DFT results

According to r2SCAN, Sb replacing Si in Ge3SiO8 in #12 (site fraction 1/4) has a calculated largest eigenvalue gap in the neighborhood of the Fermi level of 2.461 eV and a calculated E_LUMO − E_HOMO of 0.000 eV.
According to LDA, the (0001) facet of Nb2Mn in #164 (thickness t = 14.2 Å) (remark: doubtful) has an E_vac − E_F of 3.77 eV.
At the PBEsol level, Ge3STe2 in #8 shows a smallest interatomic separation of 2.497 Å.
According to RPBE, a neutral vacant As site (site 6 of 7) in GaAl6As7 in #8 (supercell of 42 atoms) (remark: doubtful) has a total spin moment m_s of the cell of 1 Bohr magnetons.
According to LDA, the (001) surface of MgCuAs in P4/nmm (12.6 Å film) (remark: doubtful) has a density of states within about 0.2 eV of the Fermi energy of 0.103 states/eV per atom.
According to PBE, the (100) facet of ThCr2Si2-type LaPd2As2 (thickness t = 12.7 Å) has a density of states within about 0.2 eV of the Fermi energy of 0.378 states/eV per atom.
According to PBE+D3(BJ), Cu2Sb in #129 has a density of states within about 0.2 eV of the Fermi energy of 0.315 states/eV per atom.
According to PBEsol, InGa3P2Sb2 in #42 has a mean atomic volume of 25.4 A^3/atom.
At the PBEsol level, a (10-10) film of Co (about 11 Å thick, with Rh for the outermost Co) shows a density of states within about 0.2 eV of the Fermi energy of 1.022 states/eV per atom, a spin polarization near the Fermi level of -44.33 % and a max. atomic spin moment m_s of 1.778 Bohr magnetons.
At the PBEsol level, W2MoO9 in Cmmm shows an a of 7.407 Å, a unit-cell edge length b of 12.80 Å, a cell parameter along the c axis of 3.803 Å, a density ρ of 5.598 g/cc, a mean NN distance of 1.901 Å and a mean interatomic distance between tungsten and its 6 nearest neighbouring atoms of 1.905 Å.
At the r2SCAN level, a neutral vacant Hf site in Hf2CN in #164 (supercell of 36 atoms) shows a density of states within about 0.4 eV of the Fermi energy of 0.255 states/eV per atom.
According to LDA, a neutral vacant Al site (site 1 of 2) in Ga2AlAs3 in #1 (24-atom supercell, referenced to the pure elements) (remark: doubtful) has an energy of formation of 3.62 eV.
According to revTPSS, HfTa2C3 in #164 has a density of states within about 0.4 eV of the Fermi energy of 0.284 states/eV per atom.
According to PBE0@PBE, an isolated sheet of Sn4Se5S3 has a calculated band gap E_g of 2.18 eV.
At the PBE level, the (001) facet of TiSiO4 in #13 (thickness t = 8.9 Å) (remark: doubtful: it includes the strain energy of another functional's geometry) shows a γ_surf of 1.08 J m-2.
According to WC, a sheet of HfSnZr2O8 (remark: doubtful: it includes the strain energy of another functional's geometry) has a mixing energy relative to isostructural HfZrO4 and SnZrO4 sheets of 15.43 meV/atom.